Task: estimate the r²SCAN ΔSCF on r²SCAN+rVV10 geometries result for a surface Mo atom (bonded to O and 10 Mo, and to O of the adsorbate; 1.1 Å below the adsorbate-free surface's top heavy atom) beside intact adsorbed acetone on Mo(110) surface with a 1/2 ML (2×1) oxygen overlayer in threefold sites (at a coverage of 0.89/nm²).
Answer: E_B(Mo 3d5/2) (E_F = 0, calibrated to one experimental line) 228.22 eV, XPS chemical shift of Mo 3d5/2 from the substrate component 0.32 eV, initial-state contribution to the Mo 3d5/2 core-level shift relative to the substrate peak 0.46 eV and relaxation contribution to the Mo 3d5/2 chemical shift with respect to the substrate peak -0.14 eV